MgLa2SiO6 (space group C2/m)
functional: MACE-MPA-0 (machine-learned potential)
formation energy from the elements: -3.30 eV per atom

S₃Se₂TeTi₃ (space group P3m1, trigonal)
functional: r²SCAN+D3(BJ)
formation energy from the elements: -1.21 eV per atom

Br₆CdSi (space group R3̄, rhombohedral)
functional: DFT-LDA
remark: doubtful: it includes the strain energy of another functional's geometry
formation energy from the elements: -0.92 eV per atom

half-Heusler titanium nickel tin
functional: GGA-PBEsol
formation energy from the elements: -0.59 eV per atom

CsI₆LaRb₂ (space group R3, rhombohedral)
functional: HSE
formation energy from the elements: -1.78 eV per atom

Cd₂P₃SbSn₂ (space group C2, monoclinic)
functional: AM05
remark: doubtful: it includes the strain energy of another functional's geometry
formation energy from the elements: -0.05 eV per atom

AcLuNa₂Te₄ (space group P2/m, monoclinic)
functional: r²SCAN
formation energy from the elements: -1.56 eV per atom

Cs2AuI (space group R-3m)
functional: GGA-PBEsol
formation energy from the elements: -0.90 eV per atom

Sr2SeS2 (space group C2/m)
functional: PET-MAD-S 1.6 (machine-learned potential)
formation energy from the elements: -1.87 eV per atom

Ba₂INaO₆ (space group Fm3̄m, cubic)
functional: MACE-MPA-0 (machine-learned potential)
formation energy from the elements: -1.97 eV per atom

Mg₃SnZn₂ (space group P4/mmm, tetragonal)
functional: optB86b-vdW
remark: doubtful: it includes the strain energy of another functional's geometry
formation energy from the elements: -0.10 eV per atom

AlBi₂O₆Sc (space group R3̄, rhombohedral)
functional: optB86b-vdW
remark: doubtful: it includes the strain energy of another functional's geometry
formation energy from the elements: -2.46 eV per atom

ordered Sr₀.₇₅Ca₀.₂₅Br₂ (space group I4/mmm, tetragonal)
functional: r²SCAN
formation energy from the elements: -2.48 eV per atom

InS₂Sc (space group R3̄m, rhombohedral)
functional: r²SCAN+rVV10
remark: doubtful: it includes the strain energy of another functional's geometry
formation energy from the elements: -1.56 eV per atom

MgPb4Se2Te3 (space group R3m)
functional: r²SCAN
formation energy from the elements: -0.50 eV per atom

AlHgIS (space group P3m1, trigonal)
functional: r²SCAN
remark: doubtful: it includes the strain energy of another functional's geometry
formation energy from the elements: -0.72 eV per atom

CdHgZn2Se4 (space group P3m1)
functional: optB86b-vdW
formation energy from the elements: -0.48 eV per atom

HfOSc₂W (space group P4/mmm, tetragonal)
functional: GGA-PBEsol
formation energy from the elements: -1.07 eV per atom

BeAg2SiTe4 (space group I-42m)
functional: r²SCAN
formation energy from the elements: -0.14 eV per atom

MgAl2B6 (space group R-3m)
functional: BEEF-vdW
formation energy from the elements: -0.11 eV per atom

AuCuGe₂La₂Zn₄ (space group Amm2, orthorhombic)
functional: r²SCAN
formation energy from the elements: -0.58 eV per atom

InLa₂OSc (space group P4/mmm, tetragonal)
functional: OFR2
formation energy from the elements: -1.49 eV per atom

Ag₈CuNi (space group Cmmm, orthorhombic)
functional: r²SCAN-L
remark: doubtful: it includes the strain energy of another functional's geometry
formation energy from the elements: 0.10 eV per atom

Ti2SSe3 (space group P-1)
functional: rev-vdW-DF2
remark: doubtful: it includes the strain energy of another functional's geometry
formation energy from the elements: -1.21 eV per atom